{"formula": "GaAgZr", "sg": "Amm2, no. 38", "xc": "r2SCAN+SOC", "electronic density of states near the Fermi level (within about 0.4 eV) [states/eV per atom]": 0.575}
{"formula": "Ir2Ti3Ge3", "sg": "P-62m, no. 189", "xc": "HSE06", "calculated band gap [eV]": 0.00}